compound	symmetry	system	method	result
V2InC	P63/mmc	-	DFT-r2SCAN	modulus of rigidity 112 GPa; modulus of elasticity 274 GPa
Sc3Fe7B2	R-3m	(10-11)-oriented surface	DFT-r2SCAN	workfunction 3.37 eV
Pd21Ge8	I4_1/a	(1 0 0)-oriented surface	DFT-r2SCAN	surface formation energy 1.44 J m⁻²
La2NiP2	P6_3/mmc	(10-12)-oriented surface, spin-restricted	DFT-PBEsol	workfunction 2.63 eV